CrNiF6 (space group R-3)
functional: HSE06
net magnetic moment: 0.00 μB/atom

CuSiO3 (space group Pmma), -0.8% biaxial strain in the (001) plane
functional: LDA
remark: not the ground state
net magnetic moment: 0.20 μB/atom

orthorhombic MnSn2TaO8 (space group #65)
functional: AM05
net magnetic moment: 0.33 μB/atom

orthorhombic VOF2 (space group #44), ↑↓↑↓ spin order
functional: LDA+U
net magnetic moment: 0.00 μB/atom

tetragonal TiFe2Cd (space group #123)
functional: rVV10
remark: doubtful
net magnetic moment: 0.49 μB/atom

tetragonal Co3Al2Si (space group #123), FM ordering
functional: mBEEF
net magnetic moment: 0.24 μB/atom

trigonal HfTiBr6 (space group #162), (11-20) in-plane biaxial strain of +1.5%
functional: rev-vdW-DF2
remark: doubtful: the k-mesh, or the interpolation on it, may be too coarse
net magnetic moment: 0.07 μB/atom

hexagonal Co3Ge (space group #194)
functional: HSE06
net magnetic moment: 1.37 μB/atom

CuCo (space group Pmma)
functional: r2SCAN+SOC
net magnetic moment: 0.92 μB/atom

CrSeSO8 (space group Cm)
functional: PBEsol+SOC
net magnetic moment: 0.18 μB/atom

MnNiGe (space group P63/mmc), spins up-up-down-down
functional: rVV10
net magnetic moment: 0.00 μB/atom

rhombohedral In2PbMnCl6 (space group #148)
functional: PBEsol
net magnetic moment: 0.50 μB/atom

tetragonal Ir3Co (space group #139), under uniaxial strain of +1% in the [001] direction
functional: HSE12s
net magnetic moment: 0.72 μB/atom

tetragonal CsRb2IrO4 (space group #119)
functional: PBE0
net magnetic moment: 0.25 μB/atom

tetragonal Bi2RuFeO6 (space group #123), pressurized to 20 GPa
functional: OFR2
net magnetic moment: 0.54 μB/atom

orthorhombic KVHFCl2 (space group #47)
functional: optB88-vdW
net magnetic moment: 0.33 μB/atom

cubic CrMn2Co (space group #225), (110) in-plane biaxial strain of +1.6%
functional: PBEsol
remark: doubtful
net magnetic moment: 1.21 μB/atom

trigonal MnFe2Co4Pt2 (space group #156), (0001) in-plane biaxial strain of +1%
functional: HSE06
remark: doubtful: the cells may be in different spin or electronic states, so their differences needn't come from the stated change
net magnetic moment: 2.10 μB/atom

rhombohedral La6IrO12 (space group #148), (0001) in-plane biaxial strain of +3%
functional: WC
net magnetic moment: 0.16 μB/atom

monoclinic Fe3Pt2Ni (space group #12), pressurized to 9 GPa
functional: HSE12s
net magnetic moment: 1.90 μB/atom

cubic Sr3NiO4 (space group #221), lattice parameters set to Sr3PbO4 values
functional: PBEsol+U
net magnetic moment: 0.25 μB/atom

CrPt12Zn3 (space group P4/mmm), -1% biaxial strain in the (001) plane
functional: HSE06
net magnetic moment: 0.15 μB/atom

trigonal SrRuFeO6 (space group #163), (0001) in-plane biaxial strain of -4.5%
functional: r2SCAN
net magnetic moment: 0.67 μB/atom

langasite-type Sr3Fe3Si2SbO14, ↑↑↓ spin order
functional: LDA+U
net magnetic moment: 0.22 μB/atom